TiTaW2 [P-3m1], neutral Ti-on-W antisite (next to 4 Ta, 3 Ti and 1 W), 36-atom cell / DFT-r2SCAN / average outward movement of the atoms coordinating the defect site 0.033 angstrom / maximum change in position of a host atom 0.042 angstrom
ZrCoC [No. 189], neutral Co vacancy (V<sub>Co</sub>), 27-atom cell / DFT-r2SCAN / average outward movement of the atoms coordinating the defect site -0.003 angstrom / maximum change in position of a host atom 0.239 angstrom